Compound, System, Method, Remark, Relative enthalpy ΔH at 298 K (isolated reactants taken as zero) [kJ/mol]
intermediate of the gas-phase ligand exchange Sc(Me-amd)Cp2 + SiH2Cl2 → ScCp2Cl + SiH2ClN(C(CH3)(NCH3))(CH3), "singlet, with both the old and the new bonds; Me-amd: N,N'-dimethylacetamidinate", PBE0-D3(BJ)//ωB97X-D3(BJ), not checked against measurements, -8.5
intermediate of the gas-phase ligand exchange Pt(acac)2 + AlI3 → Pt(acac)I + Al(acac)I2, "singlet, with both the old and the new bonds, off the path; acac: acetylacetonate", PW6B95-D3(BJ)//ωB97X-D3(BJ), not checked against measurements, -164.7
an intermediate of the gas-phase ligand exchange ReF6 + AlH3 → ReHF5 + AlH2F, "doublet, with both the old and the new bonds", r2SCAN-D4//ωB97X-D3(BJ), not checked against measurements; strong spin-orbit coupling is left out, -117.1
product complex for the gas-phase protonolysis reaction PtF6 + N2H4 → Pt(NH2NH)F5 + HF, S = 1, PBE0-D3(BJ)//ωB97X-D3(BJ), not checked against measurements; strong spin-orbit coupling is left out, -367.4
reactant complex of the gas-phase ligand exchange Sb(N(CH3)2)3 + BH3 → SbH(N(CH3)2)2 + BH2N(CH3)2, in the singlet electronic state, r2SCAN-D4//ωB97X-D3(BJ), not checked against measurements, -161.0
reactant complex of the gas-phase oxidative addition Ru(cod)(CO)2 + CH3CH2I → Ru(C2H5)(cod)I(CO)2, "singlet; cod: 1,5-cyclooctadiene", PW6B95-D3(BJ)//ωB97X-D3(BJ), not checked against measurements, -61.7
intermediate in the gas-phase ligand-exchange reaction MoO2Br2 + TiCl4 → MoO2BrCl + TiBrCl3, "spin multiplicity 1, containing both the breaking and the forming bonds", ωB97M-V//ωB97X-D3(BJ), not checked against measurements, 28.4
reactant complex of the gas-phase protolysis Cu(dmap)2 + N2H4 → Cu(NH2NH)(dmap) + Hdmap, "doublet; Hdmap: 1-dimethylamino-2-propanol, dmap: 1-dimethylamino-2-propoxide", PW6B95-D3(BJ)//ωB97X-D3(BJ), not checked against measurements, -41.3